Computed values

Q: What does PBEsol ΔSCF on r2SCAN+rVV10 geometries give for an N atom (bonded to 2 C and Zr, and to Si of the surface; one of 2 alike) of intact adsorbed Zr(NMe2)4 on p(2×2) asymmetric-dimer reconstruction of clean Si(100) (adsorbed at an areal density of 0.85/nm²) (remark: its lab check passed, but had no case like this)?
A: The core-level N 1s binding energy (from the vacuum level of the adsorbate-free surface, calibrated to one measured line) is 404.29 eV.

Task: estimate the HSE06 ΔSCF on r2SCAN+rVV10 geometries result for an N atom (in C6H6N; bonded to H and C, and to Ga of the surface; accepting an H bond from N, donating an H bond to N) of the adsorbed product of the step NH2* + aniline → NHPh* + NH3 on NH2/H-terminated GaN(10-10) (one NH2 on each top-layer Ga, one H on each top-layer N) (adsorbed at an areal density of 1.01/nm²) (remark: its lab check passed, but had no case like this; the product may have lower forms).
Answer: core-level N 1s binding energy (from the vacuum level of the adsorbate-free surface, calibrated to one measured line) 402.05 eV and core-level N 1s binding-energy shift (relative to the substrate's own line) 0.86 eV

Q: What does HSE06 ΔSCF on r2SCAN+rVV10 geometries give for a surface N atom (bonded to 2 H and Si, and to C of the adsorbate; donating an H bond to N; 0.1 Å above the adsorbate-free surface's top heavy atom) beside intact adsorbed CH2 on β-Si3N4(0001) surface with 6.0 NH2 and 6.0 NH groups per nm² (adsorbed at an areal density of 0.67/nm²) (remark: its lab check passed, but had no case like this; at best metastable, as a reacted form is lower)?
A: The core-level N 1s binding energy (from the vacuum level of the adsorbate-free surface, calibrated to one measured line) is 404.09 eV and the core-level N 1s binding-energy shift (relative to the substrate's own line) is 3.65 eV.

Task: estimate the r2SCAN ΔSCF on r2SCAN+rVV10 geometries result for an N atom (bonded to 2 C and Si, and to Si of the surface; one of 2 alike) of intact adsorbed SiH2(NEt2)2 on bare CoSi2(111), ending in a Si-Co-Si trilayer (coverage 0.91 per nm²) (remark: its lab check passed, but had no case like this; partly dissociated, with a bond stretched by over 18%; at best metastable, as a reacted form is lower).
Answer: core-level N 1s binding energy (from the Fermi level, calibrated to one measured line) 398.43 eV

Task: estimate the PBEsol ΔSCF on r2SCAN+rVV10 geometries result for an N atom (in C4H15HfN2O3Si; bonded to 2 C, Si and Hf) of the adsorbed product of the step Hf-O-H* + SiH(NMe2)3 → Hf-O-SiH(NMe2)2* + HNMe2 (earlier: HfCl4 binds at O-H and loses Cl as HCl, then H2O replaces the grafted group's Cl with OH, releasing HCl (three times)) on α-cristobalite SiO2(101) with 4.9 single silanols per nm² (coverage 0.61 per nm²) (remark: its lab check passed, but had no case like this; the product may have lower forms).
Answer: core-level N 1s binding energy (from the vacuum level of the adsorbate-free surface, calibrated to one measured line) 404.94 eV

Q: What does HSE06 ΔSCF on r2SCAN+rVV10 geometries give for an N atom (in C7H11HfN; bonded to 2 C and Hf, and to Hf of the surface) of the adsorbed product of the step O-H* + O-Hf(C5H5)(NMe2)2* → (O)2Hf(C5H5)(NMe2)* + HNMe2 (earlier: HfCp(NMe2)3 binds at O-H and loses NMe2 as HNMe2) on monoclinic HfO2(-111) hydroxylated to 2.3 bridged and 2.3 terminal OH groups/nm² (adsorbed at an areal density of 0.76/nm²) (remark: its lab check passed, but had no case like this; the product may have lower forms)?
A: The core-level N 1s binding energy (from the vacuum level of the adsorbate-free surface, calibrated to one measured line) is 403.16 eV.

Q: What does PBEsol ΔSCF on r2SCAN+rVV10 geometries give for an N atom (bonded to 2 H and N, and to Ti of the surface; one of 2 alike) of intact adsorbed N2H4 on pristine TiN(100) (adsorbed at an areal density of 0.86/nm²) (remark: its lab check passed, but had no case like this)?
A: The core-level N 1s binding energy (from the Fermi level, calibrated to one measured line) is 401.51 eV and the core-level N 1s binding-energy shift (relative to the substrate's own line) is 4.07 eV.

Q: What does LAK ΔSCF on r2SCAN geometries give for the mean line of the regular N atoms inside the electrode in a stack of amorphous Al2O3 sandwiched between TiN(001) electrodes (remark: one small model of the interface; the stack has a lower, rebuilt form)?
A: The core-level N 1s binding energy (from the Fermi level, calibrated to one measured line) is 397.06 eV.

Q: What does r2SCAN ΔSCF on r2SCAN+rVV10 geometries give for an N atom (in C2H6N; bonded to 2 C, and to 2 Co of the surface) of the adsorbed product of the step SiMe3* → SiMe2* + Me* (earlier: SiMe3(NMe2) dissociates at its bond to NMe2) on clean Co(0001) surface (adsorbed at an areal density of 1.19/nm²) (remark: its lab check passed, but had no case like this; the product may have lower forms)?
A: The core-level N 1s binding energy (from the Fermi level, calibrated to one measured line) is 397.93 eV.

Task: estimate the r2SCAN ΔSCF on r2SCAN+rVV10 geometries result for an N atom (bonded to 2 C and Si, and to Al of the surface; one of 2 alike) of intact adsorbed SiH(NMe2)3 on bare α-Al2O3 (0001) substrate (adsorbed at an areal density of 0.73/nm²) (remark: its lab check passed, but had no case like this).
Answer: core-level N 1s binding energy (from the vacuum level of the adsorbate-free surface, calibrated to one measured line) 405.39 eV

Q: What does HSE06 ΔSCF on r2SCAN+rVV10 geometries give for a surface N atom (bonded to 3 Al, and to Al of the adsorbate; 1.7 Å below the adsorbate-free surface's top heavy atom) beside the adsorbed product of the step N-H* + AlEt3 → N-AlEt2* + C2H6 on AlN(10-10), with one NH2 on each top Al and one H on each top N (coverage 1.08 per nm²) (remark: its lab check passed, but had no case like this; the product may have lower forms)?
A: The core-level N 1s binding energy (from the vacuum level of the adsorbate-free surface, calibrated to one measured line) is 400.95 eV and the core-level N 1s binding-energy shift (relative to the substrate's own line) is 0.01 eV.

Task: estimate the RPBE ΔSCF on r2SCAN+rVV10 geometries result for an N atom (bonded to 2 C and Zr; one of 3 alike) of gaseous (cyclopentadienyl)tris(dimethylamido)zirconium (ZrCp(NMe2)3) (isolated, in vacuum) (remark: its lab check passed, but lacked some of these elements).
Answer: core-level N 1s binding energy (from the vacuum level, calibrated to one measured line) 402.82 eV and core-level N 1s binding-energy shift (relative to N bonded to 3 H in gaseous NH3) -2.70 eV